| crystal | space group | case | theory | result |
|---|---|---|---|---|
| orthorhombic Nb3C | Cmcm | - | HSE12s | calculated E_gap 0.00 eV |
| tetragonal Be2CuAlTe4 | I-42m | under 4.5 GPa | GGA-PBEsol | lowest optical-branch frequency at the BZ center (negative for an imaginary mode) 69.68 cm⁻¹; ε∞ (isotropic average) 8.749; n∞ (orientational average) 2.958 |